{"compound": "bulk AlAs (F-43m) in which C substitutes for 6.25% of the As (N_C = 1.4×10²¹ cm⁻³)", "system": "neutral dopants on a regular lattice, r2SCAN cell of the dopant-free crystal, SOC off", "method": "HSE06 on r2SCAN geometries", "remark": "this method missed its lab check", "optical m* for p-type carriers [mₑ]": 0.552, "Drude plasma frequency [eV]": 1.85}
{"compound": "silicon (space group Fd-3m) with a substitutional beryllium concentration of 1.5×10²¹ atoms/cm³ (3.12 at.%)", "system": "neutral dopants on a regular lattice, r2SCAN cell of the dopant-free crystal, SOC off", "method": "LAK on r2SCAN geometries", "remark": "the same calculation in HSE06 missed its lab check; the band is ill-defined at some k-points", "optical m* for p-type carriers [mₑ]": 0.461, "Drude plasma frequency [eV]": 3.04}